Calculated properties

trigonal Cs$_{4}$RhAuC$_{4}$ (P$\bar{3}$m1) by DFT-PBE (remark: doubtful) => directionally averaged hole effective mass (harmonic mean) 3.284 m_e
AuTaN2 (R-3m) by DFT-r2SCAN => directionally averaged hole effective mass (harmonic mean) 0.156 m_e
tetragonal Tl$_{2}$ClBr (P4mm) by DFT-PBE => directionally averaged hole effective mass (harmonic mean) 0.459 m_e
hexagonal Ge$_{3}$Si$_{3}$N$_{8}$ (P$\bar{6}$) by DFT-PBE (remark: doubtful) => directionally averaged hole effective mass (harmonic mean) 4.447 m_e
Sc2In2AlN5 (R3m), -2.25% uniaxial strain along [0001], other dimensions held by LAK => directionally averaged hole effective mass (harmonic mean) 0.671 m_e
Cs2BiSbO4 (P1) by DFT-PBEsol (remark: doubtful) => directionally averaged hole effective mass (harmonic mean) 2.564 m_e
trigonal titanium orthosilicate (P$\bar{3}$m1) by GLLB-SC => directionally averaged hole effective mass (harmonic mean) 1.597 m_e
cubic rubidium trifluorocadmate (Pm$\bar{3}$m), +2.25% shear strain between [001] and [110] by TPSS (remark: doubtful) => directionally averaged hole effective mass (harmonic mean) 1.038 m_e
rhombohedral Pb$_{2}$ZrSnO$_{6}$ (R3m), +1.6% biaxial strain in the (0001) plane by DFT (LDA) => directionally averaged hole effective mass (harmonic mean) 0.849 m_e, mean in-plane normal stress in the tension-positive convention 4.379 GPa
hexagonal trirubidium antimonide by DFT-r2SCAN (remark: doubtful) => directionally averaged hole effective mass (harmonic mean) 1.369 m_e
cubic perovskite rubidium germanium tribromide by DFT-r2SCAN => directionally averaged hole effective mass (harmonic mean) 0.049 m_e
tetragonal Tl$_{3}$GeF$_{7}$ (P4/mbm), -0.8% biaxial strain in the (001) plane by DFT-r2SCAN => directionally averaged hole effective mass (harmonic mean) 1.141 m_e, strain energy 0.574 meV/atom, mean in-plane normal stress in the tension-positive convention -0.352 GPa
monoclinic GeSi$_{2}$O$_{6}$ (C2), -1.2% uniaxial strain along [100] by PBE+D3(BJ) (remark: doubtful) => directionally averaged hole effective mass (harmonic mean) 3.427 m_e
Cu4InGa3O8 (P-3m1), +2% biaxial strain in the (10-10) plane by DFT-PBEsol (remark: doubtful) => directionally averaged hole effective mass (harmonic mean) 1.806 m_e
P-aurous bromide, -2.4% biaxial strain in the (001) plane by PBE+D3 (remark: doubtful) => directionally averaged hole effective mass (harmonic mean) 0.769 m_e
tetragonal lead(II) titanate, -1.6% biaxial strain in the (110) plane by mBJ => directionally averaged hole effective mass (harmonic mean) 0.556 m_e